{"compound": "CsPdBr3", "space_group": "C2/m", "method": "DFT (PBEsol)", "K0 [GPa]": 9}
{"compound": "Zn2Mg2SeTe3", "space_group": "R3m", "system": "uniaxial strain ∥ [11-20]: +2%, transverse dimensions constant", "method": "r2SCAN meta-GGA", "energy difference ΔE with respect to the unstrained lattice [meV/atom]": 2.744, "uniaxial tensile stress (negative in compression) [GPa]": 1.473}
{"compound": "barium zinc oxide", "space_group": "Cmcm", "system": "(010) plane strained biaxially by +1%", "method": "r2SCAN meta-GGA", "lattice parameter a [angstrom]": 3.514, "b [angstrom]": 11.91, "c lattice constant [angstrom]": 6.013, "ρ_calc [g/cm3]": 6.196, "mean distance to the closest neighbouring atom [angstrom]": 2.182, "shortest O–neighbor distance in the first coordination shell [angstrom]": 1.974}
{"compound": "Zn3Ga3Te2SeI3", "space_group": "P31m", "method": "r²SCAN+D3(BJ)", "formation energy from the elements [eV atom⁻¹]": -0.53}
{"compound": "LiAgPb2I6", "space_group": "R3", "system": "4 GPa", "method": "r2SCAN meta-GGA", "cell volume per atom [Å3/atom]": 33.3}
{"compound": "ScAlN2", "space_group": "P4/mmm", "system": "+2.4% biaxial strain in the (001) plane, other dimensions held", "method": "DD-r²SCANH", "calculated Eg^dir [eV]": 1.940}
{"compound": "Ga3AlSbAs3", "space_group": "Amm2", "method": "DFT (PBEsol)", "calculated band gap [eV]": 0.22}
{"compound": "Ca3SeC3", "space_group": "Cmmm", "method": "HSE06 hybrid DFT", "cell volume per atom [Å3/atom]": 21.1}
{"compound": "InAlPBi", "space_group": "P-4m2", "method": "r2SCAN meta-GGA", "ρ_calc [g/cm3]": 5.559, "mean distance to the closest neighbouring atom [angstrom]": 2.576, "lattice parameter a [angstrom]": 4.302, "c lattice constant [angstrom]": 12.32, "mean bond length between the Bi site and its 4 nearest neighbours [angstrom]": 2.769}
{"compound": "ordered CaGa0.5Al0.5", "space_group": "Cmcm", "method": "r2SCAN meta-GGA", "intrinsic resistivity at 300 K [micro-ohm cm]": 35.1}
{"compound": "ordered In0.5Ga0.5Sb", "space_group": "P3m1", "method": "PBEsol0", "calculated band gap [eV]": 0.70, "experimental value": "In0.5Ga0.5Sb (alloy, F-43m): band gap = 0.34 eV"}
{"compound": "Ni3CuAl4", "space_group": "P4/mmm", "method": "SevenNet-0 (machine-learned potential)", "Hill-averaged shear modulus GH [GPa]": 32.86, "Young's modulus (Voigt–Reuss–Hill average) [GPa]": 91.45, "C11 [GPa]": 174.0, "C12 [GPa]": 131.1, "C13 [GPa]": 124.0, "C33 [GPa]": 161.3}
{"compound": "K2CaCl4", "space_group": "C2/m", "system": "(010) plane strained biaxially by +1%", "method": "DFT (PBEsol)", "remark": "without LO-TO splitting", "highest Γ-point phonon frequency [cm⁻¹]": 243}
{"compound": "Ta3Co2Cu", "space_group": "P-3m1", "method": "PBEsol+DMFT", "max. long-lived d moment (PM state) [μB]": 0.153, "largest equal-time local magnetic moment of any d shell [μB]": 1.458, "quasiparticle mass enhancement 1/Z": 1.174}
{"compound": "Mo2P3", "space_group": "P-6m2", "method": "DFT (PBEsol)", "formation energy from the elements [eV atom⁻¹]": -0.64}
{"compound": "chalcopyrite CuBSe2", "system": "+1.5% [110] uniaxial strain", "method": "DFT (PBEsol)", "remark": "doubtful", "average electronic part of the relative permittivity": 9.936, "orientationally averaged refractive index in the long-wavelength limit": 3.152}